Cs2SeN2 [R-3m] by AM05 -> lowest zone-centre optic mode frequency (negative when imaginary) 57.98 cm-1
CaMg2Al2N4 [Cm] by r²SCAN -> lowest zone-centre optic mode frequency (negative when imaginary) 123.8 cm-1, direction-averaged optical dielectric constant 4.765, long-wavelength refractive index n_∞ averaged over polarisation directions 2.183
ordered Cd0.5Zn0.5Se [Pmc2_1, #26] by PBEsol -> lowest zone-centre optic mode frequency (negative when imaginary) 35.78 cm-1
Na4H2O2BrCl [Pm, #6], -1% [010] uniaxial strain by CAM-B3LYP -> lowest zone-centre optic mode frequency (negative when imaginary) 67.80 cm-1
ordered Mg0.75Zn0.25Se0.25Te0.75 [Cm, #8] by HSE06 -> lowest zone-centre optic mode frequency (negative when imaginary) 43.00 cm-1
Y-Cd-Ag compound Y3Cd2Ag [P4/mmm, #123] by PBEsol -> lowest zone-centre optic mode frequency (negative when imaginary) 67.67 cm-1, basal-plane resistivity due to electron-phonon scattering at room temperature 47.55 μΩ cm, phonon contribution to the c-axis resistivity at room temperature 56.31 μΩ cm, dimensionless electron–phonon coupling λ_el-ph 0.454, electronic MFP λ_e (T = 300 K) 3.256 nm
La-Lu-Sc-Cd compound LaLuScCd3 [I4/mmm, #139] by r²SCAN -> lowest zone-centre optic mode frequency (negative when imaginary) 34.65 cm-1
SrAgO2 [Cmmm] by MACE-MPA-0 (machine-learned potential) -> lowest zone-centre optic mode frequency (negative when imaginary) 49.99 cm-1
CdI2-type ZrTe2, +2% [11-20] uniaxial strain by BEEF-vdW -> lowest zone-centre optic mode frequency (negative when imaginary) 94.57 cm-1
AlB2N3 [Cm] by r2SCAN+rVV10 -> lowest zone-centre optic mode frequency (negative when imaginary) 158.8 cm-1, lattice thermal conductivity (κ_xx + κ_yy + κ_zz)/3 at room temperature 185.2 W/m-K, lattice thermal conductivity (κ_xx + κ_yy + κ_zz)/3 at room temperature with one isotope per element 193.8 W/m-K
potassium rhodium telluride KRhTe2 [P-3m1, #164] by PBEsol -> lowest zone-centre optic mode frequency (negative when imaginary) 89.04 cm-1, lattice thermal conductivity (κ_xx + κ_yy + κ_zz)/3 at room temperature 4.590 W/m-K, in-plane (⊥ c) lattice thermal conductivity at room temperature 6.005 W/m-K, c-axis lattice thermal conductivity at room temperature 1.760 W/m-K, lattice thermal conductivity (κ_xx + κ_yy + κ_zz)/3 at room temperature with one isotope per element 4.664 W/m-K
Nb-Ir-Cu-Al compound NbIrCuAl [F-43m, #216] by LDA -> lowest zone-centre optic mode frequency (negative when imaginary) 98.39 cm-1
ordered Mg0.25Cd0.5Hg0.25Te [I-42m, #121] by PET-OMAD-S (machine-learned potential) -> lowest zone-centre optic mode frequency (negative when imaginary) 25.00 cm-1, lattice thermal conductivity (κ_xx + κ_yy + κ_zz)/3 at room temperature 1.520 W/m-K, in-plane (⊥ c) lattice thermal conductivity at room temperature 1.589 W/m-K, c-axis lattice thermal conductivity at room temperature 1.382 W/m-K, lattice thermal conductivity (κ_xx + κ_yy + κ_zz)/3 at room temperature with one isotope per element 1.528 W/m-K
lead tin telluride Pb4SnTe5 [R-3m, #166] by MACE-MPA-0 (machine-learned potential) -> lowest zone-centre optic mode frequency (negative when imaginary) 28.35 cm-1
Zr6AgGa [Pm-3] by PBEsol -> lowest zone-centre optic mode frequency (negative when imaginary) 110.5 cm-1, dimensionless electron–phonon coupling λ_el-ph 0.627, electronic MFP λ_e (T = 300 K) 4.744 nm
TeSe3O12 [P2, #3], shear strain of +4.5% between the [001] and [010] directions by PBEsol -> lowest zone-centre optic mode frequency (negative when imaginary) 63.52 cm-1
NaYO2 [P63/mmc] by r²SCAN -> lowest zone-centre optic mode frequency (negative when imaginary) 37.14 cm-1, direction-averaged optical dielectric constant 3.333, long-wavelength refractive index n_∞ averaged over polarisation directions 1.826, birefringence (n_e − n_o) -0.208
ordered NbW0.5Mo0.5 [P4/mmm, #123] by MACE-MPA-0 (machine-learned potential) -> lowest zone-centre optic mode frequency (negative when imaginary) 124.0 cm-1
Sr-Pt-Al compound Sr2PtAl [R3m, #160] by PET-OMat-S (machine-learned potential) -> lowest zone-centre optic mode frequency (negative when imaginary) 65.54 cm-1
L12 Cu3Pt, +2.4% (001) biaxial strain by HSE06 -> lowest zone-centre optic mode frequency (negative when imaginary) 125.5 cm-1
chromium boride CrB4 [Immm, #71], +1.6% (001) biaxial strain by r²SCAN -> lowest zone-centre optic mode frequency (negative when imaginary) 344.5 cm-1
Te [P3_121, #152], shear strain of +3% between the [0001] and [1-100] directions by LDA (remark: doubtful: it relaxed to a cell whose proportions differ from the given one's by over 8%) -> lowest zone-centre optic mode frequency (negative when imaginary) 79.91 cm-1
MoP [P-6m2], -2% biaxial strain in the (11-20) plane by HISS -> lowest zone-centre optic mode frequency (negative when imaginary) 452.5 cm-1
titanium ruthenium telluride TiRuTe [F-43m, #216], at the lattice parameters of TiFeTe by r²SCAN -> lowest zone-centre optic mode frequency (negative when imaginary) 259.0 cm-1, direction-averaged optical dielectric constant 16.27, long-wavelength refractive index n_∞ averaged over polarisation directions 4.034, birefringence (n_e − n_o) 0.000
ordered NbS0.75Se1.25 [P3m1, #156], +1.2% [1-100] uniaxial strain by r2SCAN+D3(BJ) -> lowest zone-centre optic mode frequency (negative when imaginary) 11.75 cm-1
ordered Sr0.5Ca0.5HfN2 [P4mm, #99] by HSE06 -> lowest zone-centre optic mode frequency (negative when imaginary) -60.21 cm-1
SrSiNb2O8 [C2/m, #12] by PBEsol -> lowest zone-centre optic mode frequency (negative when imaginary) 61.04 cm-1, direction-averaged optical dielectric constant 3.546, long-wavelength refractive index n_∞ averaged over polarisation directions 1.883
Mg2BiN [R-3m] by HSE06 -> lowest zone-centre optic mode frequency (negative when imaginary) 44.58 cm-1
rubidium silver telluride RbAg3Te2 [P-3m1, #164] by PET-OMat-S (machine-learned potential) -> lowest zone-centre optic mode frequency (negative when imaginary) 34.70 cm-1
NaCl-type ScS, +3.6% [110] uniaxial strain by PBEsol -> lowest zone-centre optic mode frequency (negative when imaginary) 307.7 cm-1
gadolinium copper oxide GdCuO2 [P6_3/mmc, #194] by HSE06 -> lowest zone-centre optic mode frequency (negative when imaginary) 31.28 cm-1
SnAs2Te4 [R-3m] by LDA -> lowest zone-centre optic mode frequency (negative when imaginary) 42.02 cm-1